We ran PBEsol on Sb<sub>4</sub>SnGe<sub>7</sub> (space group P2) and found that its average distance from Sn to its 6 nearest neighbors is 2.916 Å and its average distance from Ge to its 6 nearest neighbors is 2.831 Å.
When Ta<sub>2</sub>TiHfSi<sub>8</sub> (space group Cm) is calculated with r²SCAN, the D<sub>calc</sub> is 7.487 g/cm^3, the average nearest-neighbor distance ⟨d<sub>NN</sub>⟩ is 2.509 Å, the length of lattice vector a is 14.09 Å, the unit-cell parameter b is 3.566 Å, the c-axis length is 7.179 Å and the conventional unit-cell parameter β is 90.03 deg.
We ran LDA on the (110) surface plane of TaHfC<sub>2</sub> (space group P4/mmm) (film thickness 6.8 Å) and found that its calculated E<sub>g</sub> is 0.00 eV.
When a neutral vacancy on the Al sublattice (V<sub>Al</sub>) in AlIn<sub>2</sub>P<sub>2</sub>Sb (space group P-3m1) (24-atom supercell) is calculated with r²SCAN, the density of states within about 0.4 eV of the Fermi energy is 0.360 states/eV per atom.
We ran r²SCAN+rVV10 on the (0001) surface plane of corundum-type In<sub>2</sub>O<sub>3</sub> (space group R-3c) (film thickness 4.9 Å) (remark: doubtful: it includes the strain energy of another functional's geometry) and found that its γ<sub>surf</sub> is 1.51 J m⁻².
When a free-standing 2D crystal of WS<sub>2</sub> is calculated with PBEsol, the length of lattice vector a is 3.146 Å, the average nearest-neighbor distance ⟨d<sub>NN</sub>⟩ is 2.399 Å, the thickness between the outermost atoms is 3.136 Å and the average distance from S to its 3 nearest neighbors is 2.399 Å.
When a thin (100)-oriented layer of MoWSi<sub>4</sub> (~8 Å thick ({001} of the parent tetragonal lattice), outermost Si replaced by As) is calculated with LDA, the density of states within about 0.2 eV of the Fermi energy is 0.742 states/eV per atom.
When a Ge substitutional on Al (Ge<sub>Al</sub>) in AlFeCo<sub>2</sub> (space group P4/mmm) (doped with 12.5% germanium) is calculated with RPBE, the density of states within about 0.4 eV of the Fermi energy is 0.409 states/eV per atom, the spin polarization near the Fermi level is -2.76 %, the total spin moment per cell is 41.31 μB and the highest spin moment of any atom is 2.886 μB.
We ran PBE+D4 on Cd2Hg3Zn3S8 (space group P3m1) (remark: doubtful: it includes the strain energy of another functional's geometry) and found that its heat of formation is -0.59 eV/atom.
When Ge<sub>2</sub>SnSiO<sub>8</sub> (space group Pmmm) is calculated with PBE+D3, the electron band mass is 0.21 mₑ.
We ran LDA on Zn substituting for Al in GaAlO3 (space group R32) (12.5% Zn) and found that its total spin moment per cell is 1 μB and its highest spin moment of any atom is 0.111 μB.
In experiments on TiN (Fm-3m), the work function is 3.74 eV. When the (110) surface of rock-salt TiN (space group Fm-3m) (10.5 Å film) is calculated with PBEsol, the workfunction is 3.20 eV.
In experiments on undoped SiC (6H, P63mc), the band gap is 3.03 eV (0 K, indirect). When neutral interstitial Si (Si<sub>i</sub>) in 6H-SiC (48-atom supercell) is calculated with LAK, the calculated largest spacing between adjacent energy levels near the Fermi level is 0.458 eV and the calculated energy separation between the highest filled and lowest empty states is 0.000 eV.
When BeTa3Ga (space group C2/m) is calculated with PBEsol, the length of lattice vector a is 9.456 Å, the unit-cell parameter b is 9.452 Å and the c-axis length is 3.361 Å.
We ran PBEsol on the (11-20) surface plane of rhombohedral perovskite AlLaO<sub>3</sub> (film thickness 8.0 Å) and found that its conduction band minimum below the vacuum level is 2.45 eV.
We ran PBEsol on a neutral F vacancy (next to 1 Ni) in K2NiF4 (space group Fmmm) (28-atom cell) and found that its average outward breathing displacement of the defect's nearest neighbours is -0.117 Å and its maximum displacement of a host atom from its unrelaxed position is 0.296 Å.
When a free-standing 2D crystal of SnNbS<sub>4</sub> (space group C2/m) (2 monolayers) is calculated with PBE+D3(BJ), the density of states within about 0.2 eV of the Fermi energy is 0.440 states/eV per atom.
When Mg<sub>3</sub>SSe<sub>2</sub> (space group P-3m1) is calculated with HSE06@PBE, the calculated min. direct gap is 3.681 eV.
We ran PBE on ZrHf<sub>2</sub>S<sub>6</sub> (space group C2/m) (remark: doubtful) and found that its electron band mass is 0.58 mₑ.
We ran PBE+D3(BJ) on a free-standing 2D crystal of ZrSe<sub>3</sub> (space group P2<sub>1</sub>/m) (2 monolayers) and found that its thickness between the outermost atoms is 15.50 Å and its average layer spacing d<sub>avg</sub> is 9.273 Å.
When monoclinic GeBiSbTe4 (space group P2, no. 3) is calculated with PW91 (remark: doubtful: it includes the strain energy of another functional's geometry), the heat of formation is -0.06 eV/atom.
When α-cristobalite GeO2 (space group P41212) is calculated with r²SCAN, the electron band mass is 0.45 mₑ.
We ran PBE0@PBE on the (001) surface plane of pyrite-type MgF<sub>2</sub> (film thickness 5.0 Å) and found that its valence band maximum below the vacuum level is 10.56 eV.
When a thin (11-20)-oriented layer of YNaF<sub>4</sub> (≈8-Å-thick layer, film plane {110} in the underlying cubic frame, outermost Y exchanged for Tl) is calculated with LDA, the average nearest-neighbor distance ⟨d<sub>NN</sub>⟩ is 2.173 Å, the thickness between the outermost atoms is 6.033 Å and the first-neighbor distance from a substitutional site to the film's host atoms is 2.037 Å.
When the (110) surface plane of InSc<sub>2</sub>Y<sub>2</sub>N<sub>5</sub> (space group I4mm) (film thickness 4.7 Å) is calculated with PBE, the conduction band minimum below the vacuum level is 2.24 eV.
We ran MACE-MPA-0 (machine-learned potential) on neutral interstitial Ti (Ti<sub>i</sub>) in Ti<sub>3</sub>ZrO<sub>8</sub> (space group Pm) (pure-element reservoirs, 24-atom supercell) (remark: doubtful) and found that its formation energy is 0.56 eV.
We ran PET-OMAD-S (machine-learned potential) on PtHfSi<sub>2</sub> (space group Pmn2<sub>1</sub>) and found that its incompressibility is 175 GPa.
When a free-standing 2D crystal of MoWO<sub>6</sub> (space group Pm) (layer number N = 1) is calculated with rev-vdW-DF2 (remark: doubtful), the valence band maximum below the vacuum level is 9.00 eV.
When Sn substituting for Si (next to 4 Al, 1 Si and 5 W) in W2AlSi3 (space group P4mm) (1 in 12) is calculated with PBE, the substitution energy E<sub>sub</sub> is 1.67 eV.
We ran r²SCAN+rVV10 on Sb<sub>8</sub>TeSe<sub>4</sub>S<sub>7</sub> (space group Pm) (remark: doubtful: it includes the strain energy of another functional's geometry) and found that its mixing energy relative to Sb<sub>8</sub>Se<sub>5</sub>S<sub>7</sub> and Sb<sub>8</sub>Te<sub>5</sub>S<sub>7</sub> in the Pm structure is 1.816 meV per atom.
When a neutral S vacancy (site 3 of 4) in WMoS2Se2 (space group P1) (24-atom cell, from the pure elements) is calculated with LDA (remark: doubtful: it includes the strain energy of another functional's geometry), the formation energy is 3.71 eV.
When VTaO<sub>5</sub> (space group P2<sub>1</sub>/m) is calculated with HSE06, the calculated min. direct gap is 3.209 eV.